Calculated properties

r2SCAN gives TiAlC2 [P4/mmm] a wavenumber of the lowest-lying optical phonon at the Brillouin zone centre (negative if imaginary) of 241.6 cm-1.